Simulation summary

Within PBEsol + dilute-defect thermodynamics, Al vacancy in Al5Mo (R-3c) (the 12c Al site) (remark: not checked against measurements) is found to have an effective E_f of the defect in stoichiometric material at low T of 1.13 eV. A Hf-site vacancy (V_Hf) in HfSi (No. 62) was studied in r²SCAN + dilute-defect thermodynamics (remark: not checked against measurements), where its effective E_f of the defect in stoichiometric material at low T equals 2.21 eV. An Al-site vacancy (V_Al) in Al3Ru2 (No. 139) (2a sublattice of Al) was studied in r²SCAN + dilute-defect thermodynamics (remark: not checked against measurements), where its effective E_f of the defect in stoichiometric material at low T equals 3.79 eV. Within PBEsol + dilute-defect thermodynamics, interstitial Nb (Nb_i) in NbSi2 (No. 180) (remark: not checked against measurements) is found to have an effective E_f of the defect in stoichiometric material at low T of 5.93 eV. A Si antisite on the Ni site (Si_Ni) in Ni3Si (No. 221) was studied in RPBE + dilute-defect thermodynamics (remark: not checked against measurements), where its effective E_f of the defect in stoichiometric material at low T equals 1.08 eV. A Ru-site vacancy (V_Ru) in Ru2Si (No. 62) (4c Ru position, closest atom Si at 2.45 Å) was studied in RPBE + dilute-defect thermodynamics (remark: not checked against measurements), where its effective E_f of the defect in stoichiometric material at low T equals 1.57 eV. Within PBEsol + dilute-defect thermodynamics, an Al antisite on the Zr site (Al_Zr) in Al3Zr4 (No. 191) (Zr sublattice, 2d sites) (remark: not checked against measurements) is found to have an effective E_f of the defect in stoichiometric material at low T of 1.39 eV. Within r²SCAN + dilute-defect thermodynamics, interstitial Hf (Hf_i) in HfSi2 (No. 63) (remark: not checked against measurements) is found to have an effective E_f of the defect in stoichiometric material at low T of 6.53 eV. Within PBEsol + dilute-defect thermodynamics, interstitial Al (Al_i) in ZrAl3 (No. 221) (remark: not checked against measurements) is found to have an effective E_f of the defect in stoichiometric material at low T of 3.62 eV. Within PBEsol + dilute-defect thermodynamics, a Lu antisite on the Si site (Lu_Si) in LuSi (No. 63) (remark: not checked against measurements) is found to have an effective E_f of the defect in stoichiometric material at low T of 4.57 eV. Interstitial Ca (Ca_i) in CaAl4 (No. 139) was studied in RPBE + dilute-defect thermodynamics (remark: not checked against measurements), where its effective E_f of the defect in stoichiometric material at low T equals 3.59 eV. Interstitial Si (Si_i) in TiSi2 (No. 63) was studied in PBEsol + dilute-defect thermodynamics (remark: not checked against measurements), where its effective E_f of the defect in stoichiometric material at low T equals 4.44 eV. Within RPBE + dilute-defect thermodynamics, a W-site vacancy (V_W) in WSi2 (No. 139) (remark: not checked against measurements) is found to have an effective E_f of the defect in stoichiometric material at low T of 1.74 eV. Within r²SCAN + dilute-defect thermodynamics, a Mo antisite on the Al site (Mo_Al) in Mo3Al8 (No. 12) (the 4i Al site whose nearest neighbor is Al at 2.68 Å, cell with β = 101°) (remark: not checked against measurements) is found to have an effective E_f of the defect in stoichiometric material at low T of 2.00 eV. An Al antisite on the Hf site (Al_Hf) in HfAl3 (No. 139) (D0₂₂ phase) was studied in PBEsol + dilute-defect thermodynamics (remark: not checked against measurements), where its effective E_f of the defect in stoichiometric material at low T equals 1.87 eV. A Li-site vacancy (V_Li) in LiAl3 (No. 221) was studied in r²SCAN + dilute-defect thermodynamics (remark: not checked against measurements), where its effective E_f of the defect in stoichiometric material at low T equals 0.62 eV. A Pt-site vacancy (V_Pt) in Al3Pt2 (No. 164) was studied in PBEsol + dilute-defect thermodynamics (remark: not checked against measurements), where its effective E_f of the defect in stoichiometric material at low T equals 1.53 eV. Within r²SCAN + dilute-defect thermodynamics, Sc vacancy in Al2Sc (Fd-3m) (remark: not checked against measurements) is found to have an effective E_f of the defect in stoichiometric material at low T of 2.00 eV. A Si antisite on the Hf site (Si_Hf) in Hf2Si (No. 140) was studied in RPBE + dilute-defect thermodynamics (remark: not checked against measurements), where its effective E_f of the defect in stoichiometric material at low T equals 2.45 eV. Interstitial Al (Al_i) in WAl5 (No. 182) was studied in PBEsol + dilute-defect thermodynamics (remark: not checked against measurements; a host atom left its site as it relaxed; may not be converged with the cell's size; may depend on the cell's size), where its effective E_f of the defect in stoichiometric material at low T equals 4.45 eV. Within PBEsol + dilute-defect thermodynamics, interstitial Cu in CuAl (C2/m) (cell with β = 125°) (remark: not checked against measurements) is found to have an effective E_f of the defect in stoichiometric material at low T of 0.52 eV. Within PBEsol + dilute-defect thermodynamics, interstitial Si (Si_i) in LaSi2 (No. 141) (remark: not checked against measurements) is found to have an effective E_f of the defect in stoichiometric material at low T of 2.42 eV. Within PBEsol + dilute-defect thermodynamics, an Al-site vacancy (V_Al) in YAl2 (No. 227) (remark: not checked against measurements) is found to have an effective E_f of the defect in stoichiometric material at low T of 1.72 eV. A Ta antisite on the Al site (Ta_Al) in TaAl3 (No. 139) (Al(4d) site in the D0_22 phase) was studied in r²SCAN + dilute-defect thermodynamics (remark: not checked against measurements), where its effective E_f of the defect in stoichiometric material at low T equals 1.84 eV. Within RPBE + dilute-defect thermodynamics, a Lu antisite on the Al site (Lu_Al) in LuAl2 (No. 227) (remark: not checked against measurements) is found to have an effective E_f of the defect in stoichiometric material at low T of 1.50 eV. Within PBEsol + dilute-defect thermodynamics, an Y antisite on the Si site (Y_Si) in YSi (No. 63) (remark: not checked against measurements) is found to have an effective E_f of the defect in stoichiometric material at low T of 4.71 eV. A Si antisite on the Rh site (Si_Rh) in RhSi (No. 198) was studied in PBEsol + dilute-defect thermodynamics (remark: not checked against measurements; may not be converged with the cell's size), where its effective E_f of the defect in stoichiometric material at low T equals 3.49 eV. Interstitial Pd (Pd_i) in Pd2Si (No. 189) was studied in RPBE + dilute-defect thermodynamics (remark: not checked against measurements; the crystal distorts easily, so it may depend on the cell; a host atom left its site as it relaxed; may depend on the cell's size), where its effective E_f of the defect in stoichiometric material at low T equals 0.67 eV. Within RPBE + dilute-defect thermodynamics, an Al antisite on the Au site (Al_Au) in AlAu (No. 11) (2e Au sublattice, 1st-neighbour Al at 2.61 Å, β = 92°) (remark: not checked against measurements) is found to have an effective E_f of the defect in stoichiometric material at low T of 0.71 eV. Ca on Si's site in CaSi2 (R-3m) (the 6c Si site whose nearest neighbor is Si at 2.43 Å) was studied in PBEsol + dilute-defect thermodynamics (remark: not checked against measurements), where its effective E_f of the defect in stoichiometric material at low T equals 4.24 eV. Interstitial Si in PdSi (Pnma) (having pushed one Pd off its site) was studied in PBEsol + dilute-defect thermodynamics (remark: not checked against measurements), where its effective E_f of the defect in stoichiometric material at low T equals 2.70 eV. Within RPBE + dilute-defect thermodynamics, a Ni antisite on the Al site (Ni_Al) in Al3Ni2 (No. 164) (1a sublattice of Al) (remark: not checked against measurements) is found to have an effective E_f of the defect in stoichiometric material at low T of 2.52 eV.